Simulation summary

When thermal ALD of ScSi on Sc/Si-terminated ScSi(010) (axes c < a < b) from ScCp3, then Si3H8 (doses: 10 Pa for 2 s then 100 Pa for 10 s, with 5 s purges) is calculated with a mean-field microkinetic model on RPBE//rev-vdW-DF2 (worse than guessing on published processes) (remark: this model missed its lab check; the model has no silicide that is richer in Si; the precursor already loosens a ligand as it lands; the model has no sink for the precursor's carbon, so any that stays limits growth; no growth of ScSi, with solid SiC favoured; that may be false, as this functional puts deposition too far uphill), the net Sc gain per ALD cycle at a substrate temperature of 200 °C is 0.00 atoms/nm² and the net Sc gain per ALD cycle at a substrate temperature of 300 °C is 0.00 atoms/nm².